When Ba3Bi4O12 (Im-3m) is calculated with r2SCAN+rVV10, the atomic volume is 16 Å³ per atom.